First-principles data

clean monoclinic ZrO2(-111) substrate after Mo(CO)6 adsorption, not dissociated, surface concentration 0.75E14 cm-2
functional: r²SCAN+rVV10
shortest bond from adsorbate O to surface Zr: 2.20 Å
shortest bond from adsorbate C to surface O: 1.32 Å
largest change in Mo-C bond length on adsorption: 0.164 Å
largest change in C-O bond length on adsorption: 0.133 Å

NiSi (nickel monosilicide) (space group Pnma, orthorhombic), one He atom captured by the Ni monovacancy
functional: r²SCAN+rVV10 on rescaled r²SCAN geometries
remark: not checked against measurements
log10 of the vacancies per host atom needed to trap half of the He (100 °C): -24.5
log10 of the vacancies per host atom needed to trap half of the He (400 °C): -13.8
log10 of the vacancies per host atom needed to trap half of the He (800 °C): -8.8

GaP (gallium phosphide) (space group F-43m, cubic), 90° Shockley partials, Burgers vector 1/6⟨112⟩, line along ⟨110⟩, glide plane (111), core structure: glide set, with the single-period reconstruction, dipole array with cores 19 Å apart
functional: r2SCAN
remark: not checked against measurements; the cell has little or no gap, so it may not be converged
shortest Ga-P bond (at the P core): 2.30 Å
longest Ga-P bond (at the P core): 2.51 Å
P-P bond length (at the P core): 2.26 Å

polar orthorhombic (Pca21) HfO2, (011) film at -3% biaxial strain, single domain, axis 1 the long one and 3 along the polarization as counted from fluorite
functional: LDA
remark: not checked against measurements
elastic constant C11: 497 GPa
elastic constant C22: 467 GPa
elastic constant C33: 419 GPa
elastic constant C23: 165 GPa
elastic constant C13: 169 GPa
elastic constant C12: 217 GPa

the reaction CCHCH2O* + O* → CCHCHO* + OH* on Co(0001)
functional: harmonic transition-state theory on rev-vdW-DF2
remark: this method missed its lab check on barriers
log10 of the forward rate constant in s⁻¹ (200 °C, per site at unit coverages): 2.8
log10 of the forward rate constant in s⁻¹ (300 °C, per site at unit coverages): 4.6
log10 of the forward rate constant in s⁻¹ (400 °C, per site at unit coverages): 5.9
log10 of the backward rate constant in s⁻¹ (300 °C, per site at unit coverages): 4.2

polar orthorhombic (Pca21) ZrO2 with Ge on 6.25% of the cation sites, clamped to the polar phase's (111) plane at -2% biaxial strain, in its own lowest orientation, one quasi-random Zr30Ge2O64 cell
functional: HSE06 on r²SCAN+rVV10 geometries
remark: not checked against measurements
energy relative to the polar Pca21 film: -0.8 meV per formula unit

MoC (space group P-6m2), interstitial Cu
functional: PBEsol on r²SCAN geometries
remark: not checked against measurements
solution energy (against bulk Cu): 5.82 eV

gas-phase dissociation C6H5Br → C6H4Br (SMILES Brc1[c]cccc1) + H, parent molecule: bromobenzene
functional: ωB97M-V//ωB97X-D3(BJ)
remark: not checked against measurements
bond dissociation energy at 0 K: 4.89 eV